## MgRhY (10-10) (P-62m, no. 189), 6.3 Å thick layer
r2SCAN+SOC results
near-Fermi-level density of states (DOS, window half-width ≈ 0.2 eV): 0.389 states/eV per atom

## AgCu9 (P4/mmm), (101) surface, 10.2 Å film
HSE06 hybrid DFT results
near-Fermi-level density of states (DOS, window half-width ≈ 0.2 eV): 0.242 states/eV per atom

## RuPdP (F-43m), (110) surface, 9.8 Å film
optB88-vdW results
near-Fermi-level density of states (DOS, window half-width ≈ 0.2 eV): 0.604 states/eV per atom

## Ba<sub>3</sub>CaSr<sub>3</sub> (0001) (P6<sub>3</sub>/m, no. 176), 13.7 Å thick layer
HISS results
near-Fermi-level density of states (DOS, window half-width ≈ 0.2 eV): 1.263 states/eV per atom

## IrMgSc<sub>2</sub> (Fm-3m, no. 225)
sX-LDA results
near-Fermi-level density of states (DOS, window half-width ≈ 0.2 eV): 0.662 states/eV per atom

## GaRu<sub>2</sub>V<sub>2</sub> (001) (Cmcm, no. 63), 8.3 Å thick layer
DFT-LDA results
near-Fermi-level density of states (DOS, window half-width ≈ 0.2 eV): 0.919 states/eV per atom

## Ag<sub>3</sub>BaSn (I4mm, no. 107)
r2SCAN+rVV10+SOC results
near-Fermi-level density of states (DOS, window half-width ≈ 0.2 eV): 0.391 states/eV per atom

## Ge<sub>6</sub>Nb<sub>2</sub>Ti (001) (C222, no. 21), 13.5 Å thick layer
DFT (PBEsol) results
near-Fermi-level density of states (DOS, window half-width ≈ 0.2 eV): 0.713 states/eV per atom

## Sc3SiSe2 (C2/c), (010) surface, 11.4 Å film
DFT (PBEsol) results
near-Fermi-level density of states (DOS, window half-width ≈ 0.2 eV): 0.561 states/eV per atom

## Al<sub>3</sub>Pd (100) (Pnma, no. 62), 10.1 Å thick layer
BEEF-vdW results
remark: doubtful: the cells may differ in a second way, such as a distortion that only some of them made, so their differences needn't come from the stated change
near-Fermi-level density of states (DOS, window half-width ≈ 0.2 eV): 0.335 states/eV per atom

## As<sub>2</sub>HfS<sub>2</sub>Zr (100) (Imm2, no. 44), 5.3 Å thick layer
r2SCAN+SOC results
remark: doubtful
near-Fermi-level density of states (DOS, window half-width ≈ 0.2 eV): 0.395 states/eV per atom

## InZr<sub>3</sub> (0001) (P6<sub>3</sub>/mmc, no. 194), 10.3 Å thick layer
DFT-LDA results
near-Fermi-level density of states (DOS, window half-width ≈ 0.2 eV): 1.553 states/eV per atom

## CaLaS<sub>2</sub>, thin (110)-oriented layer, approximately 12 Å thick, {100} in cubic notation, with lead replacing the outermost calcium
MS0 results
near-Fermi-level density of states (DOS, window half-width ≈ 0.2 eV): 0.455 states/eV per atom

## AlBiS<sub>2</sub> (010) (P2/c, no. 13), 10.5 Å thick layer
DFT (PBEsol) results
near-Fermi-level density of states (DOS, window half-width ≈ 0.2 eV): 0.121 states/eV per atom

## TaPt2 (I4/mmm), (001) surface, 8.4 Å film
r2SCAN meta-GGA results
near-Fermi-level density of states (DOS, window half-width ≈ 0.2 eV): 0.743 states/eV per atom

## NbTi2SnS8 (C2), sheet, 3 layers
rVV10 results
near-Fermi-level density of states (DOS, window half-width ≈ 0.2 eV): 0.284 states/eV per atom